First-principles data

We ran PBEsol on MgAgCu2 [I4/mmm] and found that its lowest zone-center optical phonon frequency (negative if imaginary) is 133.7 cm-1.

We ran PBEsol on Mg2PbSnS4 [#10] and found that its lowest zone-center optical phonon frequency (negative if imaginary) is 50.47 cm-1.